## CdZn3Se3Te (space group Cm)
r²SCAN+SOC results
mean electron effective mass: 0.11 electron masses

## SbSAt (space group P2₁/m, monoclinic)
LDA results
mean electron effective mass: 0.19 electron masses

## InAl4As2Sb3 (space group Cm)
optB88-vdW results
mean electron effective mass: 0.08 electron masses

## CsPN₂ (space group Fd3̄m, cubic)
HSE results
mean electron effective mass: 0.40 electron masses

## Pb₂SnSTe₂ (space group P3m1, trigonal)
vdW-DF3-opt2 results
mean electron effective mass: 0.12 electron masses

## Rb2Ca2AsSb (space group P4mm)
TASK results
mean electron effective mass: 0.85 electron masses

## CdHg₂ZnTe₃S (space group Cm, monoclinic)
HSE results
mean electron effective mass: 0.07 electron masses

## MgSnSe₃ (space group R3̄, rhombohedral)
MS-PBEl results
mean electron effective mass: 0.08 electron masses

## Cu₂SnCl₆ (space group R3, rhombohedral)
r²SCAN+D3(BJ) results
mean electron effective mass: 0.51 electron masses

## In₂GeS (space group I4̄2d, tetragonal)
HISS+SOC results
mean electron effective mass: 0.07 electron masses

## TlCdRhBr₆ (space group P312, trigonal)
GGA-PBEsol results
mean electron effective mass: 0.77 electron masses

## Rb₅AgO₂Te (space group P4/mmm, tetragonal)
GGA-PBEsol results
mean electron effective mass: 0.48 electron masses

## ZrRuAl₂ (space group F4̄3m, cubic)
vdW-DF3-opt1 results
remark: doubtful: the gap is so narrow that the bands may be inverted
mean electron effective mass: 0.26 electron masses

## CdI₂Cl (space group C2, monoclinic)
r²SCAN results
remark: doubtful: it relaxed to a cell whose proportions differ from the given one's by over 8%
mean electron effective mass: 1.11 electron masses

## Li₂SrSnTe₄ (space group I4̄2m, tetragonal)
BLYP results
remark: doubtful: it relaxed to a cell whose proportions differ from the given one's by over 8%
mean electron effective mass: 0.38 electron masses

## In₂Ga₃P₃O₃ (space group Pmm2, orthorhombic)
GGA-PBEsol results
mean electron effective mass: 0.16 electron masses

## HfPt₂S₅Se (space group P3m1, trigonal)
HSE06+D3(BJ) results
mean electron effective mass: 0.44 electron masses

## BaMgTe₂ (space group R3̄m, rhombohedral)
r²SCAN results
mean electron effective mass: 0.40 electron masses

## CaGeF6 (space group Fm-3m)
r²SCAN results
mean electron effective mass: 0.67 electron masses

## Rb₃BiSe₄ (space group I4̄3m, cubic)
LDA results
mean electron effective mass: 0.46 electron masses

## Mg₂CdZn₃S₆ (space group P3m1, trigonal)
r²SCAN results
mean electron effective mass: 0.26 electron masses

## Li₂HgBr₂I₂ (space group P1, triclinic)
GGA-PBEsol results
mean electron effective mass: 0.41 electron masses

## Li₂V₂SeS₅ (space group P1, triclinic)
GGA-PBEsol results
remark: doubtful: it relaxed to a cell whose proportions differ from the given one's by over 8%
mean electron effective mass: 1.44 electron masses

## Rb5NaS2Te (space group P4/mmm)
TM results
mean electron effective mass: 0.39 electron masses

## SrAg2Se2 (space group P-3m1)
LDA results
mean electron effective mass: 0.07 electron masses

## InAl3As2SbP (space group Pm)
HSE results
mean electron effective mass: 0.15 electron masses

## Cs₂TeBr₄I₂ (space group I4/mmm, tetragonal)
HISS results
mean electron effective mass: 0.38 electron masses

## KCsLiVTe4 (space group I-4)
GGA-PBEsol results
mean electron effective mass: 1.14 electron masses

## RbY2TlTe4 (space group P-6m2)
HSE results
mean electron effective mass: 0.53 electron masses

## Sc₂AlN₃ (space group P2₁/m, monoclinic)
GGA-PBEsol results
remark: doubtful
mean electron effective mass: 0.29 electron masses

## barium bismuth oxyborate (BaBiBO₄) (space group C2/m, monoclinic)
GGA-PBEsol results
mean electron effective mass: 0.79 electron masses

## MgCdO2 (space group R3m)
mBJ results
mean electron effective mass: 0.40 electron masses